DFT results

Na₂MgHfTe₄ in P2/m by r²SCAN -> calculated direct gap E_g,dir 0.616 eV